{"formula": "selenium (Se)", "sg": "P3_121, trigonal", "case": "[0001], [11-20] shear strain component = +1.2%", "xc": "PBE+D3(BJ)", "E_strain [meV per atom]": 0.438, "σ_shear [GPa]": 0.448}